Relaxed structures from a DFT study of interstitial C near the interface of Si4O5N2 on Si(001)

They can include metastable forms and reference structures, such as a clean host or a free molecule. Learned potentials proposed many of the starting structures, and made any amorphous part.

A periodic cell (CH6N22O54Si154), relaxed in r2SCAN:
237
Lattice="11.5491 0 0 0 11.5491 0 -0.5436 -0.5228 28.8671" pbc="T T T"
O 10.928 7.257 0.143
Si 9.411 3.779 0.507
O 5.192 6.008 0.559
O 3.196 11.151 0.598
Si 10.327 11.34 0.619
Si 1.808 0.505 0.7
Si 5.019 3.304 0.675
Si 4.537 7.481 0.651
O 0.435 11.123 0.654
Si 4.879 11.236 0.707
Si 9.488 7.372 0.994
Si 2.243 7.304 1.058
C 1.7 3.609 1.532
Si 9.554 1.755 1.837
O 5.48 8.042 1.856
Si 5.391 5.173 2.004
Si 9.509 9.494 1.983
Si 5.375 1.525 2.088
Si 1.706 5.264 2.235
Si 9.382 5.441 2.208
Si 5.527 9.623 2.307
Si 1.711 2.038 2.448
Si 1.809 9.031 2.568
Si 7.511 1.716 3.22
Si 7.351 5.535 3.365
Si 7.591 9.597 3.422
Si 11.242 1.798 3.54
Si 11.319 5.551 3.531
Si 11.292 9.449 3.536
Si 3.629 5.562 3.55
Si 3.651 1.736 3.674
Si 3.68 9.61 3.754
Si 7.461 3.621 4.736
Si 7.461 7.546 4.689
Si 7.533 -0.076 4.797
Si 11.301 3.677 4.938
Si 3.633 7.507 4.894
Si 11.32 7.484 4.875
Si 11.309 11.406 4.862
Si 3.689 3.688 4.963
Si 3.605 -0.081 5.09
Si 5.628 3.665 6.243
Si 9.347 3.685 6.213
Si 1.697 7.527 6.236
Si 9.341 7.535 6.165
Si 5.613 7.564 6.183
Si 5.633 11.408 6.235
Si 9.402 11.411 6.222
Si 1.711 3.675 6.259
Si 1.633 11.422 6.292
Si 9.377 9.466 7.547
Si 1.694 1.777 7.636
Si 5.602 1.753 7.608
Si 9.409 1.77 7.596
Si 1.713 5.612 7.608
Si 5.61 5.629 7.559
Si 9.379 5.624 7.563
Si 1.681 9.469 7.57
Si 5.598 9.474 7.57
Si 3.655 1.743 8.934
Si 3.67 5.627 8.934
Si 11.318 5.627 8.943
Si 3.628 9.486 8.887
Si 11.315 9.481 8.917
Si 7.501 1.744 8.97
Si 11.329 1.771 8.972
Si 7.494 5.646 8.966
Si 7.494 9.482 8.953
Si 3.639 -0.175 10.297
Si 11.345 -0.167 10.325
Si 3.663 3.669 10.271
Si 7.491 3.683 10.279
Si 11.345 3.69 10.304
Si 3.638 7.591 10.269
Si 7.5 7.579 10.313
Si 11.346 7.584 10.283
Si 7.492 -0.165 10.351
Si 9.408 3.647 11.622
Si 1.747 3.656 11.639
Si 5.575 3.684 11.639
Si 9.441 7.607 11.643
Si 5.553 7.66 11.63
Si 1.74 -0.176 11.693
Si 5.536 -0.163 11.684
Si 9.432 -0.157 11.697
Si 1.722 7.56 11.661
Si 9.46 5.614 12.848
Si 5.515 5.694 12.856
Si 5.545 1.76 13.027
Si 1.739 5.586 12.963
Si 1.73 1.754 13.061
Si 9.423 1.765 13.058
Si 1.782 9.461 13.087
Si 5.595 9.522 13.127
Si 9.433 9.493 13.086
Si 7.495 5.784 14.044
Si -0.229 5.442 14.246
Si 3.676 5.671 14.314
Si -0.2 1.714 14.437
Si 7.466 1.727 14.385
Si 3.657 1.813 14.441
Si -0.17 9.426 14.41
Si 3.692 9.457 14.533
Si 7.543 9.624 14.521
Si 7.317 3.865 15.278
Si -0.137 7.365 15.526
Si 7.517 7.551 15.599
Si -0.196 -0.224 15.813
Si 3.725 -0.103 15.814
Si -0.269 3.619 15.826
Si 3.602 3.808 15.752
Si 3.724 7.472 15.875
Si 7.626 -0.016 16.052
Si 9.067 3.866 16.727
Si 5.618 4.45 16.799
Si 9.479 7.082 16.774
Si 1.675 6.882 16.922
Si 1.739 0.186 17.02
H 1.726 1.685 17.029
Si 5.769 6.802 16.958
Si 1.692 4.378 17.059
Si 5.588 -0.05 17.284
N 9.275 5.427 17.41
Si 9.681 -0.028 17.492
O 8.312 2.75 17.739
O 1.373 7.86 18.215
O 5.383 10.11 18.198
O 6.056 3.959 18.34
N 5.661 1.354 18.375
N 9.774 7.627 18.41
O 1.966 3.712 18.54
O 6.269 6.974 18.517
O 9.486 10.23 18.457
O 10.233 1.124 18.559
Si 6.915 2.599 18.574
Si 9.695 6 18.946
Si 1.847 -0.051 19.35
O 11.133 5.434 19.443
Si 9.394 8.931 19.416
Si 4.444 9.942 19.54
N 3.568 -0.103 19.574
O 3.431 8.669 19.554
Si 4.551 1.324 19.73
Si 1.821 8.379 19.673
Si 7.134 7.062 19.891
N 1.05 1.488 19.955
Si 1.928 3.039 20.019
N 7.805 8.662 20.006
N 1.196 9.991 20.039
Si 10.872 1.324 20.061
O 7.437 2.318 20.07
N 8.481 5.923 20.127
N 3.502 2.525 20.525
O 1.372 7.1 20.656
O 7.597 -0.296 20.77
Si 0.451 5.706 20.796
O 10.383 9.015 20.751
O 5.431 9.719 20.804
O 10.616 -0.015 20.921
O 10.165 2.497 20.939
H 6.147 6.84 20.948
O 1.333 4.299 20.963
Si 7.039 9.759 21.055
Si 7.073 1.188 21.193
Si -0.091 10.182 21.17
N 5.393 1.139 21.261
Si 9.02 5.667 21.736
H 2.907 0.529 22.033
Si 3.92 1.587 22.004
N 10.757 5.911 22
O 8.643 4.177 22.243
Si 9.253 2.683 22.297
O 7.984 1.668 22.439
O 8.119 6.734 22.565
O 7.37 9.32 22.593
O 0.568 10.337 22.65
Si 7.271 7.877 23.329
O 5.675 7.535 23.375
O 4.095 1.97 23.568
O 10.13 2.458 23.624
H 1.316 4.87 23.668
Si 10.987 6.252 23.675
O 10.789 7.833 24.029
Si 1.037 10.892 24.126
N 0.907 5.596 24.243
O 2.564 -0.099 24.292
H 7.167 4.423 24.27
O 9.705 5.598 24.44
O 3.267 8.164 24.351
O 0.082 0.563 24.557
Si 4.745 7.583 24.698
Si 3.647 0.995 24.826
N 7.867 7.806 24.938
Si 10.551 1.682 24.979
N 7.17 5.019 25.085
N 0.894 9.517 25.129
O 4.661 6.077 25.33
Si 8.438 6.136 25.292
Si 10.918 8.793 25.339
O 4.928 0.234 25.465
O 9.802 9.948 25.463
Si 2.222 8.557 25.552
O 9.303 0.95 25.726
O 3.044 2.022 25.901
Si 1.397 5.62 25.897
N 5.405 8.654 25.881
O -0.372 2.783 25.967
Si 5.805 5.181 26.087
Si 7.092 8.86 26.088
N 7.312 10.583 26.146
O 2.562 4.534 26.173
O 1.863 7.132 26.233
Si 8.959 11.037 26.336
Si 5.925 -0.078 26.729
Si 3.503 3.339 26.749
N 5.201 3.686 26.66
O 10.903 7.918 26.696
O 2.969 9.445 26.667
N 8.907 6.149 26.924
N 0.076 5.289 26.961
Si 4.442 9.117 27.216
O 6.47 1.306 27.358
Si -0.159 3.611 27.357
O 6.327 6.037 27.377
Si 10.499 6.503 27.398
O 7.493 8.368 27.592
Si 6.096 2.8 27.917
Si 7.662 6.769 27.936
O 9.382 10.959 27.911
N 5.049 10.553 27.958
O 4.298 7.891 28.248
O 1.207 1.052 28.342
O 10.059 3.465 28.294
N 3.162 2.979 28.383
O 7.504 3.417 28.455
Si 1.479 2.672 28.69
H 1.124 7.279 28.663

A periodic cell (CH6N22O54Si154, charge +2), relaxed in HSE06:
237
Lattice="11.5491 0 0 0 11.5491 0 -0.5436 -0.5228 28.8671" pbc="T T T"
Si 2.115 4.182 0.085
O 10.914 7.372 0.053
O 0.372 11.417 0.328
O 3.278 11.395 0.341
Si 9.358 3.784 0.534
Si 10.266 11.418 0.529
O 5.203 6.016 0.58
H 0.708 6.121 0.586
Si 4.768 7.554 0.607
Si 4.934 11.284 0.603
Si 5.092 3.317 0.708
C 1.744 5.9 0.848
Si 9.481 7.458 0.937
Si 1.824 11.432 1.102
Si 2.52 7.513 1.183
O 1.783 3.484 1.682
O 5.781 8.123 1.718
Si 9.509 1.767 1.839
Si 5.454 5.188 2.02
Si 9.534 9.56 1.959
Si 5.419 1.513 2.075
Si 9.367 5.503 2.159
Si 1.757 9.408 2.338
Si 5.574 9.684 2.25
Si 1.74 1.849 2.44
Si 1.679 5.104 2.536
Si 7.519 1.726 3.256
Si 7.386 5.576 3.4
Si 7.618 9.653 3.415
Si 11.231 1.794 3.516
Si 11.295 9.386 3.52
Si 3.71 5.526 3.604
Si 11.209 5.459 3.631
Si 3.699 1.716 3.664
Si 3.699 9.488 3.665
Si 7.473 3.633 4.747
Si 7.477 7.589 4.697
Si 7.552 -0.063 4.824
Si 11.333 11.363 4.826
Si 3.672 7.508 4.923
Si 11.323 7.47 4.88
Si 3.708 3.636 5.013
Si 11.276 3.598 5.014
Si 3.617 11.378 5.014
Si 1.709 7.502 6.229
Si 5.637 7.53 6.202
Si 9.358 7.507 6.171
Si 5.628 11.385 6.214
Si 9.434 11.408 6.218
Si 5.658 3.644 6.273
Si 9.322 3.644 6.267
Si 1.718 3.651 6.286
Si 1.66 11.392 6.255
Si 9.405 9.452 7.538
Si 1.716 1.733 7.631
Si 5.606 1.716 7.612
Si 9.414 1.732 7.63
Si 1.726 5.6 7.617
Si 5.633 5.61 7.584
Si 9.384 5.608 7.582
Si 1.694 9.451 7.56
Si 5.599 9.456 7.566
Si 3.666 1.723 8.94
Si 3.684 5.614 8.942
Si 3.635 9.472 8.887
Si 7.51 9.465 8.938
Si 11.333 9.467 8.915
Si 7.501 1.703 8.984
Si 11.351 1.748 8.976
Si 7.508 5.616 8.988
Si 11.33 5.612 8.951
Si -0.187 -0.186 10.33
Si -0.184 3.671 10.304
Si 3.674 3.652 10.272
Si 7.503 3.651 10.286
Si -0.188 7.573 10.287
Si 3.646 7.58 10.273
Si 7.512 7.567 10.31
Si 3.648 11.355 10.302
Si 7.5 11.351 10.361
Si 1.762 3.643 11.642
Si 9.424 3.623 11.619
Si 5.586 3.663 11.638
Si 9.452 7.599 11.643
Si 5.565 7.651 11.629
Si 1.753 -0.189 11.7
Si 5.545 -0.185 11.689
Si 9.445 -0.174 11.699
Si 1.733 7.551 11.668
Si 9.474 5.599 12.836
Si 5.525 5.677 12.844
Si 5.557 1.743 13.026
Si 1.751 5.575 12.963
Si 1.742 1.744 13.063
Si 9.438 1.748 13.06
Si 1.794 9.452 13.096
Si 5.604 9.507 13.134
Si 9.443 9.482 13.092
Si 7.506 5.767 14.028
Si -0.219 5.432 14.24
Si 3.691 5.659 14.305
Si -0.187 1.707 14.438
Si 7.477 1.714 14.382
Si 3.67 1.804 14.439
Si -0.159 9.421 14.416
Si 3.704 9.449 14.54
Si 7.552 9.622 14.525
Si 7.326 3.854 15.272
Si -0.126 7.355 15.521
Si 7.523 7.535 15.575
Si 3.615 3.8 15.742
Si -0.181 -0.224 15.817
Si 3.739 -0.104 15.817
Si -0.263 3.616 15.822
Si 3.737 7.455 15.863
Si 7.633 -0.013 16.06
Si 9.07 3.859 16.728
Si 5.629 4.439 16.791
Si 9.479 7.071 16.755
Si 5.782 6.789 16.941
Si 1.691 6.866 16.911
Si 1.755 0.202 17.015
H 1.737 1.701 16.994
Si 1.704 4.368 17.047
Si 5.591 -0.036 17.303
N 9.28 5.424 17.399
Si 9.693 -0.014 17.494
O 8.31 2.748 17.743
O 1.402 7.84 18.206
O 5.373 10.121 18.198
O 6.057 3.949 18.331
N 5.673 1.351 18.41
N 9.756 7.632 18.387
O 9.492 10.238 18.443
O 1.975 3.708 18.529
O 6.285 6.984 18.494
O 10.239 1.131 18.57
Si 6.923 2.6 18.591
Si 9.691 6.011 18.929
Si 1.861 -0.037 19.347
O 11.125 5.447 19.432
Si 9.398 8.939 19.396
Si 4.441 9.955 19.541
N 3.577 -0.087 19.597
O 3.437 8.678 19.557
Si 1.832 8.38 19.659
Si 4.563 1.334 19.763
Si 7.141 7.084 19.867
N 1.061 1.494 19.952
Si 1.932 3.048 20.011
N 7.811 8.682 19.997
N 1.208 9.995 20.019
Si 10.887 1.323 20.067
O 7.446 2.329 20.09
N 8.48 5.937 20.115
N 3.501 2.538 20.539
O 1.371 7.109 20.651
O 10.398 9.015 20.723
O 7.586 -0.279 20.815
Si 0.452 5.716 20.771
O 5.43 9.734 20.799
O 10.631 -0.02 20.915
O 1.337 4.317 20.943
H 6.153 6.868 20.928
O 10.205 2.478 20.99
Si 7.033 9.77 21.045
Si -0.078 10.178 21.142
Si 7.082 1.212 21.226
N 5.398 1.19 21.311
Si 9.021 5.659 21.709
Si 3.907 1.631 22.026
N 10.756 5.917 21.985
H 2.933 0.538 22.063
O 8.671 4.176 22.244
Si 9.286 2.688 22.33
O 8.016 1.679 22.466
O 8.098 6.686 22.572
O 7.332 9.289 22.579
O 0.579 10.341 22.632
O 5.634 7.474 23.342
Si 7.228 7.842 23.279
O 3.996 2.057 23.601
H 1.558 5.303 23.592
Si 10.963 6.278 23.646
O 10.146 2.522 23.698
O 10.728 7.869 23.946
Si 1.029 10.89 24.101
H 7.088 4.439 24.248
O 2.53 -0.059 24.322
N 0.885 5.643 24.265
O 3.205 8.086 24.359
O 9.713 5.621 24.459
O 0.057 0.543 24.556
Si 4.709 7.551 24.659
Si 3.607 1.042 24.835
N 7.826 7.79 24.893
Si 10.565 1.678 25.003
N 7.138 4.996 25.089
N 0.879 9.501 25.099
Si 8.398 6.138 25.246
O 4.624 6.06 25.335
Si 10.885 8.811 25.254
O 4.913 0.272 25.403
O 9.783 9.968 25.438
Si 2.184 8.528 25.559
O 9.288 0.974 25.719
N 5.376 8.664 25.796
Si 1.344 5.638 25.911
O 3.056 1.991 26.032
Si 7.062 8.869 26.006
N 7.281 10.592 26.028
O -0.29 2.646 26.123
Si 5.777 5.186 26.089
O 2.465 4.519 26.3
O 1.845 7.126 26.331
Si 8.91 11.052 26.27
Si 5.926 -0.059 26.631
O 10.873 7.912 26.595
O 2.951 9.445 26.639
N 5.149 3.705 26.7
Si 3.459 3.344 26.827
N -0.03 5.284 26.901
N 8.845 6.16 26.891
Si 4.446 9.149 27.13
O 6.459 1.317 27.296
Si 10.428 6.54 27.312
Si -0.208 3.634 27.394
O 6.291 6.039 27.388
O 7.439 8.395 27.525
Si 6.096 2.792 27.874
Si 7.625 6.812 27.893
N 5.087 10.564 27.874
O 9.195 10.983 27.874
O 4.316 7.909 28.162
O 7.501 3.402 28.426
O 10.096 3.431 28.41
N 3.12 3.1 28.538

A periodic cell (CH6N22O54Si154, charge +2), relaxed in HSE06:
237
Lattice="11.5491 0 0 0 11.5491 0 -0.5436 -0.5228 28.8671" pbc="T T T"
Si 2.281 4.41 0.021
O 11.214 7.344 0.104
O 3.202 11.425 0.312
O 0.327 11.495 0.294
Si 9.428 3.763 0.512
Si 10.233 11.449 0.517
Si 4.226 7.146 0.559
Si 1.353 7.783 0.581
Si 4.835 11.2 0.621
Si 5.161 3.322 0.724
O 5.396 6.048 0.66
C 2.451 6.257 0.726
Si 9.585 7.457 1.004
Si 1.764 -0.012 1.105
O 1.895 3.777 1.616
Si 9.51 1.783 1.845
O 4.555 8.01 1.878
Si 5.403 1.468 2.048
Si 9.488 9.588 1.958
Si 5.579 5.176 2.078
Si 9.491 5.481 2.161
Si 5.199 9.508 2.227
Si 1.765 2.055 2.335
Si 1.606 9.49 2.325
Si 1.995 5.424 2.412
Si 7.5 1.7 3.228
Si 7.408 9.492 3.244
Si 7.501 5.55 3.417
Si 11.273 1.919 3.465
Si 11.425 5.623 3.506
Si 3.679 1.78 3.625
Si 11.213 9.528 3.57
Si 3.873 5.562 3.71
Si 3.48 9.556 3.759
Si 7.507 3.6 4.744
Si 7.471 7.564 4.698
Si 7.46 11.381 4.694
Si 11.293 -0.047 4.828
Si 11.362 3.744 4.927
Si 11.323 7.563 4.863
Si 3.513 -0.076 5.024
Si 3.739 3.655 5.029
Si 3.661 7.555 4.964
Si 9.351 11.434 6.144
Si 9.389 3.703 6.204
Si 1.695 7.539 6.246
Si 9.364 7.543 6.157
Si 5.631 7.568 6.213
Si 5.578 11.407 6.16
Si 1.594 -0.08 6.291
Si 1.74 3.692 6.284
Si 5.688 3.656 6.276
Si 9.407 9.498 7.508
Si 5.619 1.725 7.592
Si 9.402 1.768 7.564
Si 1.713 5.634 7.623
Si 5.629 5.633 7.577
Si 9.38 5.641 7.563
Si 1.684 9.499 7.558
Si 5.6 9.502 7.554
Si 1.691 1.794 7.656
Si 3.67 1.753 8.925
Si 3.679 5.642 8.937
Si 11.317 5.635 8.949
Si 3.634 9.508 8.877
Si 7.516 9.516 8.919
Si 11.324 9.501 8.908
Si 7.512 1.747 8.961
Si 11.315 1.772 8.967
Si 7.508 5.649 8.976
Si -0.192 -0.157 10.327
Si 3.653 -0.161 10.293
Si 7.52 -0.154 10.347
Si 3.673 3.678 10.264
Si 7.498 3.685 10.276
Si 11.338 3.693 10.3
Si 3.646 7.612 10.263
Si 7.515 7.608 10.29
Si 11.354 7.601 10.277
Si 1.752 3.66 11.627
Si 5.584 3.692 11.632
Si 9.411 3.652 11.625
Si 9.449 7.628 11.636
Si 5.569 7.682 11.616
Si 1.756 -0.162 11.691
Si 5.557 -0.15 11.673
Si 9.45 -0.146 11.703
Si 1.732 7.577 11.657
Si 9.469 5.629 12.837
Si 5.529 5.708 12.835
Si 1.75 5.596 12.949
Si 5.562 1.77 13.02
Si 1.745 1.767 13.06
Si 9.439 1.775 13.064
Si 1.798 9.476 13.088
Si 5.613 9.538 13.121
Si 9.447 9.506 13.091
Si 7.503 5.794 14.031
Si -0.216 5.456 14.235
Si 3.694 5.679 14.295
Si -0.181 1.728 14.44
Si 7.479 1.736 14.383
Si 3.677 1.824 14.436
Si -0.153 9.443 14.414
Si 3.712 9.47 14.53
Si 7.555 9.643 14.523
Si 7.332 3.877 15.273
Si -0.117 7.375 15.521
Si 7.526 7.559 15.581
Si 3.628 3.821 15.739
Si -0.173 -0.204 15.82
Si 3.751 -0.087 15.815
Si -0.251 3.639 15.821
Si 3.748 7.474 15.855
Si 7.641 0.006 16.059
Si 9.08 3.879 16.724
Si 5.641 4.456 16.8
Si 9.486 7.091 16.754
Si 1.704 6.884 16.905
Si 1.768 0.219 17.014
H 1.75 1.719 16.998
Si 1.72 4.385 17.049
Si 5.79 6.807 16.95
Si 5.603 -0.025 17.307
N 9.287 5.443 17.397
Si 9.701 0.004 17.498
O 8.324 2.767 17.741
O 1.424 7.86 18.202
O 5.394 10.136 18.214
O 6.072 3.959 18.34
N 5.685 1.365 18.412
N 9.762 7.648 18.39
O 2.001 3.721 18.532
O 6.289 6.999 18.508
O 9.491 10.257 18.451
O 10.251 1.151 18.574
Si 6.94 2.61 18.593
Si 9.704 6.024 18.926
Si 1.88 -0.025 19.345
O 11.142 5.461 19.42
Si 9.403 8.954 19.4
N 3.595 -0.077 19.608
O 3.457 8.691 19.568
Si 4.464 9.966 19.557
Si 1.851 8.394 19.656
Si 4.582 1.345 19.767
Si 7.152 7.088 19.877
N 1.079 1.506 19.954
Si 1.957 3.057 20.012
N 7.825 8.685 20.018
N 1.223 10.008 20.015
Si 10.905 1.339 20.068
O 7.475 2.319 20.087
N 8.493 5.94 20.117
N 3.522 2.546 20.554
O 1.386 7.12 20.643
O 10.41 9.027 20.723
O 7.611 -0.286 20.849
Si 0.474 5.726 20.758
O 5.449 9.739 20.821
O 10.64 -0.008 20.904
O 1.355 4.326 20.944
H 6.177 6.864 20.948
O 10.232 2.488 21.012
Si 7.051 9.765 21.078
Si -0.067 10.192 21.13
Si 7.107 1.212 21.23
N 5.423 1.193 21.309
Si 9.041 5.659 21.706
Si 3.939 1.624 22.037
N 10.773 5.908 21.969
H 2.948 0.547 22.068
Si 9.308 2.692 22.348
O 8.692 4.181 22.26
O 8.035 1.687 22.474
O 8.159 6.695 22.597
O 7.362 9.279 22.613
O 0.579 10.362 22.623
Si 7.288 7.834 23.324
O 5.705 7.449 23.398
H 1.408 4.926 23.507
O 4.069 2.003 23.626
Si 11.011 6.234 23.625
O 10.155 2.527 23.729
O 10.816 7.819 23.971
Si 1.037 10.903 24.089
N 0.931 5.524 24.167
O 2.54 -0.064 24.303
H 7.217 4.389 24.287
O 3.298 8.073 24.321
O 9.774 5.604 24.482
O 0.066 0.544 24.574
Si 4.761 7.473 24.699
Si 3.644 0.988 24.85
Si 10.567 1.669 25.032
N 7.879 7.758 24.95
N 7.238 4.954 25.124
N 0.912 9.503 25.067
Si 10.921 8.813 25.245
O 4.696 5.965 25.341
Si 8.472 6.112 25.284
O 9.801 9.956 25.424
O 4.892 0.156 25.456
Si 2.227 8.517 25.473
O 9.275 0.946 25.712
Si 1.422 5.569 25.796
N 5.391 8.485 25.946
O 3.109 1.951 26.042
Si 5.87 5.125 26.111
O 1.838 7.084 26.14
Si 7.069 8.788 26.088
N 7.26 10.507 26.061
O -0.271 2.623 26.164
O 2.546 4.477 26.246
Si 8.89 11.018 26.259
O 10.888 7.943 26.615
O 2.963 9.367 26.618
Si 5.875 -0.203 26.703
N 5.247 3.631 26.681
Si 3.549 3.309 26.802
N 0.062 5.273 26.837
N 8.958 6.124 26.946
Si 4.375 8.927 27.245
Si 10.551 6.516 27.254
O 6.386 1.178 27.388
Si -0.113 3.644 27.411
O 6.407 5.98 27.41
O 7.512 8.338 27.599
Si 6.157 2.713 27.887
Si 7.728 6.76 27.939
N 5.054 10.368 27.94
O 9.158 10.972 27.862
O 3.979 7.66 28.215
H 1.182 7.999 28.237
O 7.609 3.304 28.344
N 3.226 3.155 28.511
O 10.212 3.46 28.454

A periodic cell (CH6N22O54Si154, charge +1, net moment 1 μB), relaxed in HSE06:
237
Lattice="11.5491 0 0 0 11.5491 0 -0.5436 -0.5228 28.8671" pbc="T T T"
O 11.216 7.488 0.125
O 0.377 11.449 0.302
O 3.259 11.325 0.353
Si 1.288 8.216 0.549
Si 10.286 11.489 0.496
Si 2.277 3.559 0.633
Si 9.36 3.845 0.555
O 5.176 5.987 0.575
Si 4.33 7.362 0.617
Si 4.903 11.225 0.639
Si 5.248 3.27 0.836
C 2.533 6.974 0.876
Si 9.595 7.527 1.039
Si 1.81 11.46 1.142
Si 9.567 1.822 1.835
O 5.125 8.011 1.878
Si 5.555 5.235 2.025
Si 2.034 5.557 1.971
Si 9.531 9.658 1.98
Si 5.487 1.432 2.133
Si 9.515 5.544 2.191
Si 1.852 1.903 2.259
Si 5.383 9.591 2.265
Si 1.621 9.567 2.437
Si 7.582 1.714 3.259
Si 7.518 9.596 3.329
Si 11.36 1.908 3.424
Si 0.004 5.629 3.365
Si 7.488 5.627 3.371
Si 3.712 1.714 3.638
Si 3.773 5.533 3.551
Si 11.216 9.554 3.629
Si 3.579 9.529 3.733
Si 7.533 3.663 4.704
Si 7.509 7.601 4.697
Si 11.431 3.775 4.834
Si 11.366 7.526 4.813
Si 7.546 11.447 4.774
Si 11.323 -0.01 4.852
Si 3.734 3.661 4.938
Si 3.687 7.496 4.885
Si 3.583 11.429 5.038
Si 9.446 3.736 6.134
Si 9.413 7.538 6.133
Si 9.418 -0.086 6.202
Si 1.77 3.697 6.241
Si 5.686 3.682 6.209
Si 1.735 7.541 6.201
Si 5.644 7.564 6.175
Si 5.627 11.411 6.187
Si 1.645 -0.091 6.284
Si 5.653 5.635 7.545
Si 9.42 5.641 7.539
Si 1.711 9.486 7.543
Si 5.625 9.487 7.543
Si 9.451 9.489 7.505
Si 1.726 1.804 7.627
Si 5.635 1.762 7.566
Si 9.443 1.825 7.557
Si 1.746 5.636 7.587
Si 3.694 1.768 8.911
Si 7.534 1.774 8.934
Si 3.705 5.644 8.912
Si 7.535 5.643 8.945
Si 11.353 5.637 8.927
Si 3.658 9.505 8.866
Si 7.545 9.499 8.903
Si 11.359 9.493 8.905
Si 11.355 1.789 8.953
Si 3.669 7.607 10.249
Si -0.169 -0.151 10.308
Si 3.673 -0.155 10.274
Si 7.538 -0.148 10.31
Si -0.178 3.702 10.292
Si 3.693 3.688 10.255
Si 7.517 3.694 10.269
Si -0.17 7.594 10.27
Si 7.538 7.594 10.275
Si 1.776 3.665 11.626
Si 5.601 3.696 11.626
Si 9.434 3.652 11.612
Si 1.755 7.568 11.647
Si 9.468 7.616 11.624
Si 5.591 7.672 11.602
Si 1.775 -0.161 11.677
Si 5.579 -0.15 11.653
Si 9.464 -0.147 11.679
Si 9.486 5.623 12.835
Si 5.544 5.707 12.837
Si 5.574 1.767 13.008
Si 9.45 1.77 13.05
Si 1.765 5.595 12.953
Si 1.757 1.764 13.052
Si 1.814 9.47 13.071
Si 5.628 9.533 13.103
Si 9.457 9.501 13.071
Si 7.52 5.785 14.032
Si -0.205 5.447 14.238
Si 3.706 5.678 14.297
Si -0.174 1.719 14.431
Si 7.489 1.731 14.375
Si 3.687 1.817 14.428
Si -0.141 9.426 14.392
Si 3.725 9.462 14.517
Si 7.565 9.631 14.51
Si 7.341 3.869 15.275
Si -0.114 7.368 15.523
Si 7.538 7.55 15.583
Si 3.629 3.814 15.733
Si -0.172 -0.228 15.798
Si 3.748 -0.098 15.807
Si -0.252 3.626 15.822
Si 3.754 7.472 15.86
Si 7.63 -0.008 16.049
Si 9.078 3.867 16.738
Si 5.639 4.448 16.791
Si 9.494 7.081 16.767
Si 1.706 6.878 16.911
Si 1.761 0.195 17.008
H 1.743 1.695 16.999
Si 1.721 4.375 17.048
Si 5.798 6.798 16.951
Si 5.588 -0.041 17.31
N 9.295 5.431 17.413
Si 9.691 -0.035 17.466
O 8.311 2.757 17.753
O 1.41 7.835 18.219
O 5.377 10.119 18.216
O 6.055 3.945 18.333
N 5.66 1.347 18.417
N 9.765 7.639 18.405
O 9.471 10.238 18.445
O 10.258 1.119 18.52
O 1.998 3.714 18.533
O 6.301 6.975 18.51
Si 6.916 2.593 18.59
Si 9.706 6.016 18.945
Si 1.864 -0.045 19.343
Si 9.393 8.946 19.411
O 11.139 5.455 19.453
N 3.576 -0.098 19.611
O 3.437 8.673 19.572
Si 4.446 9.947 19.56
Si 1.831 8.376 19.674
Si 4.557 1.325 19.781
N 1.064 1.494 19.933
Si 7.153 7.069 19.887
Si 10.888 1.326 20.019
Si 1.944 3.044 20.012
N 7.815 8.669 20.026
N 1.206 9.994 20.029
O 7.431 2.295 20.086
N 8.502 5.936 20.136
N 3.502 2.527 20.562
O 1.371 7.108 20.669
O 10.393 9.036 20.739
Si 0.465 5.706 20.796
O 5.428 9.708 20.823
O 7.577 -0.315 20.853
O 10.628 -0.003 20.888
O 10.168 2.494 20.893
O 1.35 4.306 20.951
H 6.169 6.842 20.95
Si 7.029 9.733 21.092
Si -0.08 10.2 21.15
Si 7.066 1.183 21.227
N 5.386 1.165 21.326
Si 9.041 5.645 21.731
N 10.778 5.862 22.023
H 2.916 0.533 22.083
Si 3.903 1.614 22.06
O 8.669 4.159 22.24
Si 9.276 2.667 22.256
O 8.005 1.67 22.448
O 8.141 6.67 22.612
O 7.328 9.24 22.624
O 0.563 10.392 22.641
O 5.682 7.401 23.428
Si 7.263 7.797 23.35
O 4.008 2.028 23.639
O 10.187 2.428 23.562
H 1.456 4.979 23.649
Si 10.999 6.193 23.694
O 10.786 7.795 23.953
Si 1.034 10.899 24.127
N 0.908 5.515 24.308
O 2.528 -0.046 24.352
H 7.159 4.355 24.414
O 3.27 8.023 24.361
O 9.737 5.578 24.529
O 0.06 0.53 24.631
Si 4.748 7.463 24.742
Si 3.616 1.034 24.901
Si 10.495 1.649 24.932
N 7.86 7.738 24.972
N 0.904 9.468 25.065
N 7.199 4.937 25.239
Si 10.912 8.778 25.232
O 4.912 0.227 25.447
O 4.681 5.982 25.431
Si 8.443 6.095 25.351
O 9.797 9.922 25.426
Si 2.218 8.494 25.523
O 9.207 0.913 25.592
N 5.386 8.539 25.926
O 11.015 2.755 25.985
Si 1.427 5.556 25.951
O 3.089 1.966 26.114
Si 7.063 8.804 26.091
N 7.266 10.52 26.053
Si 5.823 5.13 26.233
Si 8.894 11.013 26.235
O 1.855 7.086 26.264
O 2.549 4.478 26.387
O 10.897 7.873 26.571
O 2.968 9.422 26.596
Si 5.91 -0.134 26.684
N 5.172 3.656 26.822
Si 3.471 3.284 27.002
N 0.072 5.238 26.987
N 8.945 6.145 27.003
Si 4.398 9.046 27.222
O 6.471 1.236 27.344
Si -0.339 3.593 27.334
Si 10.548 6.502 27.319
O 6.389 6.026 27.494
O 7.508 8.377 27.605
O 9.219 11.021 27.831
Si 6.13 2.713 27.947
N 5.079 10.473 27.919
Si 7.721 6.807 27.991
O 0.794 2.845 28.188
H 0.936 8.534 28.233
O 9.97 3.611 28.336
O 4.092 7.852 28.27
O 7.507 3.393 28.452
N 3.261 2.962 28.714
